amorphous InZnO_x (In/Zn = 1/1), O atom (bonded to 2 In and 2 Zn; 3.33 Å from the defect) at interstitial H (charge -1; as a hydroxyl; nearest metals Zn at 2.0 Å, In at 2.4 Å, In at 2.7 Å, In at 2.7 Å and In at 3.0 Å) by LAK on r2SCAN geometries (remark: such values missed their lab check; a learned potential made the glass; metals trap two of the electrons, and in HSE06 such forms are almost never as stable as charge +1) -> ¹⁷O C_Q -1.48 MHz
bare Ru(0001) surface, methoxo(methyl)bis(methylcyclopentadienyl)hafnium adsorbed on a full inhibitor layer of trimethoxy(propyl)silane (bound by Si(nPr)(OMe)3 → SiC6H15O3* + ½ H2; 1.9 per nm²), less one molecule per cell,, simulation cell cross-section 1.57 nm² by r2SCAN+rVV10 -> shortest distance from the molecule's C to the surface's Ru 2.25 Å, vertical position of the precursor's Hf atom relative to the topmost non-hydrogen atom of the unperturbed layer, positive above -0.8 Å, Bader net charge of the adsorbate -0.22 e
bare amorphous InGaZnO<sub>4</sub> substrate, surface In atom (bonded to 4 O, and to O of the adsorbate; 1.2 Å below the adsorbate-free surface's top heavy atom) beside intact adsorbed RuO4, adsorbed at a surface density of 0.86 × 10¹⁴ per cm² by r2SCAN ΔSCF on r2SCAN+rVV10 geometries (remark: its lab check passed, but had no case like this; one small patch, and a learned potential made the glass) -> In 3d5/2 CLS relative to the substrate component 0.20 eV, ΔBE_initial(In 3d5/2) vs. substrate peak 0.14 eV, final-state contribution to the In 3d5/2 core-level shift relative to the substrate peak 0.06 eV
HfZrO4 (P21), Ti on Hf's site, an ordered alloy, with the pure elements as reservoirs by r2SCAN with HSE06 band edges (remark: not checked against measurements) -> formation energy ΔE<sub>f</sub> with the Fermi level at the center of the bandgap 1.89 eV, preferred defect charge q with the electron chemical potential at mid-gap 0.00 e